At the r²SCAN+rVV10 level, the reaction RuO4 → RuO3* + O* at a full inhibitor layer of (dimethylamino)dimethyl(octyl)silane (bound by SiMe2(nOct)(NMe2) → SiC12H28N* + ½ H2; 1.1 per nm²), less one molecule per cell, on TiN (100), bare (surface cell area 1.78 nm²) (remark: not checked against measurements; its electronic state is in doubt; other bonds change too) shows a reaction energy from the separated reactants to the adsorbed products of -9.14 eV.